DFT results

| Crystal | Space group | Theory | Result |
|---|---|---|---|
| Cu$_3$Rh$_3$S$_8$ | R$\bar{3}$m | r²SCAN | nearest neighbours (Cu–S) 2.26 Å; nearest neighbours (Rh–S) 2.36 Å |
| Ga(NH$_3$)$_2$Cl$_3$ | C2/m | r²SCAN+rVV10 | nearest neighbours (N–H) 1.02 Å; nearest neighbours (Ga–N) 2.00 Å; nearest neighbours (Ga–Cl) 2.34 Å |
| Ir$_4$ZnAl$_3$ | R$\bar{3}$m | r²SCAN | nearest neighbours (Ir–Al) 2.56 Å; nearest neighbours (Ir–Zn) 2.60 Å |
| Sr$_3$SiAs$_4$ | Pnma | r²SCAN+rVV10 | nearest neighbours (Si–As) 2.28 Å; nearest neighbours (Sr–As) 3.02 Å |
| Co$_3$Rh | Pmm2 | r²SCAN | nearest neighbours (Co–Co) 2.44 Å; nearest neighbours (Co–Rh) 2.51 Å |
| CsPHS3 | Cm | r²SCAN+rVV10 | nearest neighbours (H–S) 1.42 Å; nearest neighbours (P–S) 1.97 Å; nearest neighbours (Cs–S) 3.59 Å |
| Ti3V | Cmcm | r²SCAN | nearest neighbours (Ti–V) 2.76 Å; nearest neighbours (Ti–Ti) 2.77 Å |
| C11H8AgN5O3 | P-1 | r²SCAN+rVV10 | nearest neighbours (C–H) 1.08 Å; nearest neighbours (O–N) 1.24 Å; nearest neighbours (N–N) 1.29 Å; nearest neighbours (C–N) 1.33 Å; nearest neighbours (Ag–N) 2.21 Å |
| La$_6$SbAs$_2$P$_3$ | C2/m | r²SCAN+rVV10 | nearest neighbours (La–P) 2.99 Å; nearest neighbours (La–As) 3.08 Å; nearest neighbours (La–Sb) 3.18 Å |
| Mg$_3$Pd$_{12}$Au | P4/mmm | r²SCAN | nearest neighbours (Mg–Pd) 2.77 Å; nearest neighbours (Pd–Pd) 2.77 Å; nearest neighbours (Pd–Au) 2.78 Å |
| Sc$_2$ZrFe$_4$Ge$_4$ | Immm | r²SCAN | nearest neighbours (Fe–Fe) 2.41 Å; nearest neighbours (Fe–Ge) 2.42 Å; nearest neighbours (Sc–Ge) 2.78 Å; nearest neighbours (Zr–Ge) 2.84 Å |
| HfRh2Si2 | I4/mmm | r²SCAN | nearest neighbours (Si–Si) 2.29 Å; nearest neighbours (Rh–Si) 2.36 Å; nearest neighbours (Hf–Si) 2.99 Å |
| K$_2$PbSnBr$_6$ | R3 | r²SCAN+rVV10 | nearest neighbours (Sn–Br) 2.93 Å; nearest neighbours (Pb–Br) 2.99 Å; nearest neighbours (K–Br) 3.24 Å |
| NaPbCuS2 | P2/c | r²SCAN | nearest neighbours (Cu–S) 2.12 Å; nearest neighbours (Pb–S) 2.80 Å; nearest neighbours (Na–S) 2.84 Å |
| Li2Cd2SbP | R3m | r²SCAN | nearest neighbours (Li–P) 2.61 Å; nearest neighbours (Cd–P) 2.63 Å; nearest neighbours (Li–Sb) 2.82 Å |
| LaY$_4$Se$_5$ | R$\bar{3}$m | r²SCAN | nearest neighbours (Y–Se) 2.86 Å; nearest neighbours (La–Se) 3.04 Å |